DFT results

Task: estimate the r²SCAN molecular dynamics result for the recoil ejection of O from the surface of (10-10)-oriented ruthenium with 1.1 × 10¹⁴ oxygen atoms/cm² added to its bare surface (outermost O atom with 3 O-Ru bonds to the surface, 6.261 eV recoil along the outward surface normal, 0.92 nm² cell, 0 K, single trajectory).
Answer: surface-normal KE of O (t = 6.44 fs) 4.82 eV, surface-normal KE of O (t = 14.37 fs) 2.73 eV, surface-normal KE of O (t = 24.67 fs) 1.57 eV, surface-normal KE of O (t = 37.63 fs) 0.87 eV and surface-normal KE of O (t = 53.37 fs) 0.53 eV

Task: estimate the r²SCAN molecular dynamics result for the recoil ejection of O from the surface of p(2×2)-reconstructed Ge(100) slab (initially adsorbate-free, tilted dimers) with O added at a surface density of 3.1 nm⁻² (PKA: O with 2 O–Ge bonds to the surface, depth from topmost atom: 0.13 Å, E_PKA = 7.963 eV, direction: outward normal, cell: 1.28 nm², temperature: 0 K, one trajectory).
Answer: surface-normal KE of O (t = 66.34 fs) 0.66 eV and surface-normal KE of O (t = 86.48 fs) 0.49 eV

Task: estimate the r²SCAN molecular dynamics result for the recoil ejection of O from the surface of bare amorphous HfO2 (kick along the outward normal to the O atom, which has 3 O-Hf bonds to the surface and lies 1.21 Å below the highest atom, 1.19 nm² cell at 0 K, one trajectory after a recoil of 11.13 eV) (remark: a learned potential made the glass).
Answer: surface-normal KE of O (t = 4.74 fs) 9.71 eV, surface-normal KE of O (t = 10.08 fs) 6.74 eV, surface-normal KE of O (t = 15.48 fs) 4.24 eV, surface-normal KE of O (t = 23.62 fs) 2.47 eV, surface-normal KE of O (t = 34.92 fs) 1.69 eV and surface-normal KE of O (t = 45.81 fs) 1.20 eV